Computed values

According to optB88-vdW on rev-vdW-DF2 geometries, an ordered monolayer of the amine C10H6F17N (R-NH2 → RNH2*, R = 1H,1H,2H,2H-perfluorodecyl) on bare Al(111) (3.63 molecules per nm², 1 per cell) (remark: this kind of calculation missed its lab check; such changes were mostly too negative; noisy by about 0.05 eV; a thicker slab binds a little more weakly) has a change in work function on coating of -1.23 eV.
At the BEEF-vdW on rev-vdW-DF2 geometries level, an ordered monolayer of the phosphonic acid C4H11O3P (R-PO(OH)2 → RPO3* + H2, R = butyl) on (111) face of bare platinum (4.28 molecules per square nanometre, with 2 in the computational cell) (remark: this kind of calculation missed its lab check; such changes were mostly too negative) shows a change in work function on coating of -1.37 eV.
According to r2SCAN+rVV10 on rev-vdW-DF2 geometries, an ordered monolayer of the carboxylic acid C13H26O2 (R-COOH → RCOO* + H*, R = dodecyl, H* on a surface anion) on bare AlN(10-10) (2.59 molecules per nm², 2 per cell) (remark: this kind of calculation missed its lab check; such changes were mostly too negative) has a change in work function on coating (the step in the vacuum level, with no band bending) of -1.50 eV.